We ran DFT-r2SCAN on Sc<sub>2</sub>TaC<sub>2</sub> (C2/c) and found that its mean distance from C to its 6 nearest neighbours is 2.271 Å.